Computed values

ZnInGaO4 (R3m), Sc on In's site, ordered model, neutral, 1e20 defects/cm³ / HSE06 (partly with r²SCAN force constants) + T-matrix and Boltzmann transport (remark: the same calculation in r2SCAN missed its lab check; the real, disordered material conducts heat much less well) / average defect scattering rate of 0.5 THz phonons from the force-constant difference alone 0.00021 ns⁻¹ / average defect scattering rate of 1 THz phonons from the force-constant difference alone 0.0033 ns⁻¹ / average defect scattering rate of 1.5 THz phonons from the force-constant difference alone 0.020 ns⁻¹ / average defect scattering rate of 2 THz phonons from the force-constant difference alone 0.090 ns⁻¹